Simulation summary

With rev-vdW-DF2//r2SCAN+rVV10, we obtain for the reaction HfCp2Me2 → Hf(C5H5)Me2* + C5H5* (HfCp2Me2 = bis(cyclopentadienyl)dimethylhafnium) on bare Cu(111) slab (0.88 nm² cell) (remark: r2SCAN+rVV10 missed its lab check on barriers; crowded by its periodic images) an activation barrier (from the adsorbed state) of 1.35 eV and a transition-state energy (relative to the separated reactants) of 0.66 eV.
Calculations on a TiO2/ZrO2 superlattice (rutile phase, (110) stacking) (2 and 1 cation planes in turn, stress-free, space group P-1, the ideal rutile cell's axes a ≤ b) with r2SCAN+rVV10 (remark: not checked against measurements; the rutile cell can't hold a distortion that may lower it) yield a lattice constant a of 4.699 Å, a lattice constant b of 4.714 Å, a lattice constant c of 3.078 Å, a volume per formula unit of 34.07 Å³ and a largest deviation of a cell angle from 90° of 1.6 degrees.
Calculations on an In atom (neighbours O at 2.05, 2.07 and 2.12 Å; nearest metal Zn at 2.73 Å; 1.63 Å from the defect) with the most spin in its sphere at an O vacancy (charge +1; the missing O was bonded to 1 In and 3 Zn; nearest metals In at 1.6 Å, Zn at 2.0 Å, Zn at 2.2 Å, Zn at 2.6 Å and Zn at 3.0 Å) in amorphous In-Ga-Zn oxide (In:Ga:Zn = 5:1:6) with LAK on r2SCAN geometries (remark: a learned potential made the glass; this form is never the stable one in HSE06) yield a net s spin on the atom (in its PAW sphere) of 0.092 electrons, a net p spin on the atom (in its PAW sphere) of 0.094 electrons and a net d spin on the atom (in its PAW sphere) of 0.004 electrons.
Calculations on Se_Ge in a puckered GeSe single layer without substrate with HSE (remark: an unsure charge correction; such values missed their lab check) yield a transition level above valence band (-1/-2) of 1.14 eV, a transition level below conduction band (-1/-2) of 0.76 eV and a transition level relative to the vacuum level (-1/-2) of -3.97 eV.
Calculations on the bcc Mo(110) / 7 atomic planes of N-terminated WC-type TaN(0001) / bcc Mo(110) junction (listed from the bottom up, matched at 15:14:15 surface cells, strained by up to 0.9%, close-packed rows parallel) with r²SCAN (remark: an idealized interface) yield a net Bader charge per area of the lower Mo of 9.2 e/nm², a net Bader charge per area of the TaN of -18.5 e/nm² and a net Bader charge per area of the upper Mo of 9.2 e/nm².
With transition-state theory on rev-vdW-DF2//r2SCAN+rVV10 (no better than guessing on published processes), we obtain for the initial uptake of (cyclopentadienyl)tris(dimethylamido)hafnium after the inhibitor 1-hexyne (100 Pa; a layer with a one-molecule gap in each cell wherever it stays) on clean (110) surface of tungsten in comparison with amorphous SiO2 bearing 4.1 OH per square nanometer (precursor at 10 Pa) (remark: this method missed its lab check on sticking probabilities; first steps on ideal surfaces, not a film's selectivity; one patch of a glass that a learned potential made; the slab has a lower form; this approach missed its lab check on selectivity; uptake on W(110) is rough) a log10 of the uptake rate on W(110) over that on SiO2 (150 °C) of -35.7, a log10 of the uptake rate on W(110) over that on SiO2 (250 °C) of -31.0 and a log10 of the uptake rate on W(110) over that on SiO2 (350 °C) of -27.7.
Calculations on a free pair of neutral hydrogen and barium atoms (lowest electronic state found, head-on collision, by centre-of-mass energy) with scalar-relativistic CCSD(T) (remark: not checked against measurements) yield a distance of closest approach (at 3000 eV) of 0.115 Å.
Calculations on the reaction CFO* → CF* + O* on Ir(111) with optB88-vdW//rev-vdW-DF2 (remark: the same calculation in rev-vdW-DF2 missed its lab check) yield an activation barrier from the adsorbed reactant of 1.83 eV.
Calculations on tetragonal (P42/nmc) Hf0.5Zr0.5O2 with Lu on 12.5% of the cation sites and Ta on 12.5% of the cation sites (stress-free, one quasi-random Hf12Zr12Lu4Ta4O64 cell) with GGA-PBEsol (remark: the same calculation in r2SCAN+rVV10 missed its lab check) yield a mean static permittivity (at fixed strain) of 40.8, a lowest principal static permittivity (at fixed strain) of 23.5, a middle principal static permittivity (at fixed strain) of 46.5 and a highest principal static permittivity (at fixed strain) of 52.3.
Calculations on the reaction Ti(N(CH3)2)(NH)* → Ti(HN(CH3)2)N* on N/Ti-terminated TiN(100) with harmonic transition-state theory on r2SCAN+rVV10//rev-vdW-DF2 (remark: the same calculation in rev-vdW-DF2 missed its lab check on barriers) yield a log10 of the forward rate constant in s⁻¹ (200 °C) of -9.6, a log10 of the forward rate constant in s⁻¹ (300 °C) of -5.5, a log10 of the forward rate constant in s⁻¹ (400 °C) of -2.7 and a log10 of the backward rate constant in s⁻¹ (300 °C) of 6.6.
With ωB97M(2)//PBE0-D3(BJ), we obtain for the gas-phase reaction AlMe2(NEt2) → AlMe(NEt2) + Me (remark: not checked against measurements) a bond dissociation enthalpy at 298 K of 354.9 kJ/mol.
With RPBE, we obtain for full-Heusler LiIrGa2 (remark: not checked against measurements) a squared Drude plasma energy of 50.9 eV².
With a mean-field microkinetic model on optB88-vdW//rev-vdW-DF2 (worse than guessing on published processes), we obtain for thermal-mode ALD of RhAl, step 1 RhH(PF3)4, step 2 AlH(CH3)2, on the RhAl(110) growth surface with both Al and Rh in the terminating layer (doses: 10 Pa for 2 s then 100 Pa for 10 s, with 5 s purges) (remark: this model missed its lab check; growth from the precursor alone may be false; saturation is unsure, as dense layers rebuild the surface; the cycles deposit an excess of the co-reactant's metal, with solid C favoured; the co-reactant alone keeps depositing its own metal) a net Al growth per cycle (300 °C) of 9.1 atoms/nm², a net Rh growth per cycle (300 °C) of 0.00 atoms/nm², a net Al growth per cycle (400 °C) of 270 atoms/nm² and a net Rh growth per cycle (400 °C) of 0.00 atoms/nm².
Calculations on a Co-on-Sc substitution in ordered Sc0.125Al0.875N in Cm, no. 8 (an ordered alloy) with DD-RSH-CAM (remark: this method missed its lab check on levels) yield a zero phonon line (electron capture at charge 0) of 3.30 eV, a relaxation energy (electron capture at charge 0) of 0.74 eV, a mean phonon energy (electron capture at charge 0) of 91 meV, a lower bound on the Huang Rhys factor (electron capture at charge 0) of 8.2, a classical barrier to nonradiative capture (electron capture at charge 0) of 2.22 eV and an emission peak if radiative (electron capture at charge 0) of 2.56 eV.
Calculations on zinc blende AlN with Y on 41.7% of the cation sites (stress-free, one quasi-random Al28Y20N48 cell) with r²SCAN (remark: not checked against measurements) yield an energy relative to the wurtzite phase of 100.6 meV per formula unit.
Calculations on rutile-structured TiO2 with Ti-site co-substitution of 1 Al and 1 Ta per 8-f.u. supercell (lowest arrangement found, (110) film clamped to the lattice of RuO2, space group Cm, the ideal rutile cell's axes a ≤ b) with r2SCAN+rVV10 (remark: this method missed its lab check; for one orientation of the dopants; the cell is polar, so this may be a frozen ferroelectric's response; r2SCAN+rVV10 missed a lab check of how strain shifts anatase's soft mode; undoped rutile TiO2 comes out much too soft) yield a soft-mode frequency along a of 96 cm-1, a soft-mode frequency along b of 96 cm-1, a soft-mode frequency along c of 108 cm-1, a soft-mode share of the ionic permittivity along a of 0.21, a soft-mode share of the ionic permittivity along b of 0.21 and a soft-mode share of the ionic permittivity along c of 0.18.
Calculations on an O atom (bonded to 1 In, 1 Ga and 2 Zn; 2.68 Å from the defect) at an O vacancy holding two H (charge +2; as one H on metal and a hydroxyl; the missing O was bonded to 1 In, 1 Ga and 2 Zn; nearest metals Zn at 1.7 Å, Ga at 2.0 Å, Zn at 2.1 Å, In at 3.0 Å and Ga at 3.4 Å) in In-Ga-Zn oxide (amorphous, 3:1:2 metal atomic ratio) with r²SCAN (remark: not checked against measurements; a learned potential made the glass; includes a lasting rearrangement of the glass; without the cell's charged background, about 0.2 eV higher per unit of positive charge; with the core hole its sign may differ) yield an initial-state O 1s binding-energy shift (relative to its element's mean in the defect-free film) of 0.50 eV and an initial-state O 1s binding-energy shift (relative to the same atom without the defect) of 0.13 eV.
With HSE06 on r2SCAN geometries, we obtain for the Ia-3 phase of In2O3 with germanium incorporated at 3.12% of its indium sites (9.5×10²⁰ dopants per cm³) (periodic array of neutral dopants, site beside 6 O, at the undoped r2SCAN lattice, site symmetry -3, no spin-orbit coupling) (remark: this method missed its lab check; another form is close in energy, and other methods may prefer it) a rise of the absorption edge (undoped host with as many electrons in rigid bands) of 1.213 eV, an optical effective mass (undoped host with as many electrons in rigid bands) of 0.375 m_e and a unscreened plasma energy (undoped host with as many electrons in rigid bands) of 1.87 eV.
With LAK on r2SCAN geometries, we obtain for a Zn atom (with a share of the trapped electrons; neighbours O at 1.99, 2.06 and 2.18 Å; nearest metal Zn at 2.65 Å; 3.79 Å from the defect) at interstitial H (charge -1; as a hydroxyl; nearest metals Zn at 2.4 Å, In at 2.4 Å, In at 2.8 Å, Zn at 3.0 Å and In at 3.0 Å) in amorphous In-Zn oxide (In:Zn = 1:2) (remark: such values missed their lab check; a learned potential made the glass; it may ionize in a larger cell; metals trap two of the electrons, and in HSE06 such forms are almost never as stable as charge +1) a quadrupole coupling C_Q of ⁶⁷Zn of -16.2 MHz and a field-gradient asymmetry η of 0.84.
Calculations on Mo_Al–V_Al defect complex in Al8Mo3 in C2/m, no. 12 (cell with β = 101°) with RPBE + transition-state theory with r2SCAN vibrations (remark: the same calculation in r2SCAN missed its lab check on diffusion in compounds; a lower path may exist) yield a log10 of the defect's own diffusion coefficient in cm²/s at 300 °C (along b) of -16.7.
Calculations on the reaction O-H* + Mo(C6H6)2 → O-Mo(C6H6)(C6H6·H)* on OH-terminated amorphous SiO2 (4.1 OH nm⁻²) (1.45 nm² cell, gas at 10 Pa) with transition-state theory on r2SCAN+rVV10 (remark: this method missed its lab check on sticking probabilities; a lower path may exist; a structure isn't fully relaxed; one patch of a glass that a learned potential made; the product can fall back, so it assumes a further step that takes 1 s; the slab has a lower form) yield a log10 of the net rate per site in s⁻¹, ignoring competing reactions (150 °C) of -3.1, a log10 of the net rate per site in s⁻¹, ignoring competing reactions (250 °C) of -5.2, a log10 of the net rate per site in s⁻¹, ignoring competing reactions (350 °C) of -6.6 and a log10 of the net rate per site in s⁻¹, ignoring competing reactions (450 °C) of -7.6.
With GGA-PBEsol, we obtain for the surface step with line direction [1-10] on the (110) plane of molybdenum disilicide (MoSi2) (C11b structure, unreconstructed, one layer high, from the vicinal (2 2 -1) surface with terraces 15.6 Å wide, third lowest-energy edge termination in PBEsol at midway chemical potentials, whose least coordinated atom is Mo with 5 neighbours, with 1 fewer Si atom per period than the crystal and its terraces would have, for the Si atom with 7 neighbours within 3.13 Å) an outward displacement from the bulk site (normal to the vicinal surface) of -0.08 Å and a mean change in its bond lengths from the bulk of -1.1 %.
Calculations on a Zr vacancy in ordered Hf0.5Zr0.5O2 in Pc, no. 7 (an ordered alloy, in its lowest form at each charge) with DD-r2SCAN (remark: not checked against measurements) yield a lowest principal value of the elastic dipole (positive if it expands the crystal) (charge -4, Fermi level at the valence band top) of 4.4 eV, a middle principal value of the elastic dipole (positive if it expands the crystal) (charge -4, Fermi level at the valence band top) of 19.1 eV and a highest principal value of the elastic dipole (positive if it expands the crystal) (charge -4, Fermi level at the valence band top) of 20.3 eV.
With rev-vdW-DF2, we obtain for Ta(C2H4)Cl4(ads) → TaCl4(ads) + C2H4(ads) on Al3Ta(110) with Al termination (remark: this method puts whole depositions too far uphill; the program warned about an electronic state) a reaction energy (each species adsorbed separately) of -0.39 eV.